{"formula": "KAcFeH6", "sg": "No. 156", "xc": "PET-OMat-S (machine-learned potential)", "formation energy [eV/atom]": -0.3}
{"formula": "CdZn4S3Se2", "sg": "No. 119", "xc": "r²SCAN", "formation energy [eV/atom]": -0.9}
{"formula": "Co2Pd2Cu", "sg": "No. 107", "xc": "PET-OMat-S (machine-learned potential)", "formation energy [eV/atom]": 0.0}
{"formula": "Ta2Co2Al", "sg": "No. 127", "xc": "r²SCAN", "formation energy [eV/atom]": -0.2}